DFT results

diamond cubic Si (Fd-3m, no. 227), Cd_i defect, spin magnetic moments of 1 and 0 μB in charge states +1 and 0, respectively, metastable in charge state 0
functional: DFT-r2SCAN
remark: one charge is never the lowest (negative U)
mass-weighted displacement ΔQ between charge states +1 and 0: 0.23 amu^½ Å
maximum atomic displacement between charge states +1 and 0: 0.01 angstrom

diamond-cubic Ge (Fd-3m, no. 227), Co_Ge defect, total magnetization (μB): 2 for q = -1, 3 for q = -2
functional: HISS
remark: this level is far from its measurements
mass-weighted displacement ΔQ between charge states -1 and -2: 1.58 amu^½ Å
maximum atomic displacement between charge states -1 and -2: 0.07 angstrom

beta-Si3N4 (P63/m), Au on Si's site, net spin 2 μB at charge +1 and 1 μB at charge 0
functional: DFT-r2SCAN
remark: the spin is unsure
mass-weighted displacement ΔQ between charge states +1 and 0: 1.00 amu^½ Å
maximum atomic displacement between charge states +1 and 0: 0.08 angstrom

wurtzite GaN, K_Ga defect, total magnetization (μB): 1 for q = +1, 2 for q = 0
functional: DD-r2SCAN
remark: the spin is unsure; may be a broken-symmetry spin state
mass-weighted displacement ΔQ between charge states +1 and 0: 2.05 amu^½ Å
maximum atomic displacement between charge states +1 and 0: 0.15 angstrom